Computed values

GW (G0W0@r²SCAN) predicts that a sheet of PtS2Cl2 [C2/m] (2 layers) has a calculated energy gap of 1.9 eV.

r²SCAN+SOC predicts that HfTiZr4Ga4 [P4/m] (remark: doubtful) has a calculated energy gap of 0.0 eV.

HSE06 gives trigonal Ba1 Ir1 O6 Pt1 [P312] a calculated energy gap of 1.1 eV.

WC gives a (110)-oriented slab of Al4 Ba1 Ga2 (approximately 9 Å thick, indexed in the ordered unit cell, with In on the outermost Ga sites) a calculated energy gap of 0.0 eV.

LDA predicts that a (010)-oriented slab of Ag5 Al1 La6 (slab thickness ca. 8 Å, Miller indices {110} referred to the underlying cubic lattice) has a calculated energy gap of 0.0 eV.

PBEsol predicts that tetragonal Co1 Hf5 Ru4 [P4/mmm] has a calculated energy gap of 0.0 eV.

HSE06 predicts that a (001) film of BaSnCuSe3 (about 9 Å thick (on the ordered crystal's own axes)) has a calculated energy gap of 0.0 eV.

HISS gives orthorhombic Br2 Li1 Rb1(100) [Immm] (4.3 Å thin film) a calculated energy gap of 6.0 eV.

HSE06 gives cubic Fe1 In1 Ir1 Ti1 [F-43m] a calculated energy gap of 1.1 eV.

LDA predicts that monoclinic Al3 Cu1 Y2(010) [Cm] (11.1 Å thin film) has a calculated energy gap of 0.0 eV.

HSE06 gives monoclinic Ag1 Zn4 [C2/m] a calculated energy gap of 0.0 eV.

HSE06 gives monoclinic Co1 Ir2 Ru1 [Cm] a calculated energy gap of 0.0 eV.

N12 predicts that monoclinic Cu1 S2 Sc4 Se1 [P2/m] has a calculated energy gap of 0.0 eV.

HSE06 gives a (001) film of Sr2PdIn2 (about 11 Å thick (on the ordered crystal's own axes), with Ga for the outermost In) a calculated energy gap of 0.0 eV.

HSE12s predicts that tetragonal Cu2 Mo1 Ni1(110) [P4mm] (5.5 Å thin film) has a calculated energy gap of 0.0 eV.

r2SCAN predicts that a (100)-oriented slab of Ag1 Al1 O2 (thickness ~11 Å, Au replacing the outermost Ag atoms) has a calculated energy gap of 2.0 eV.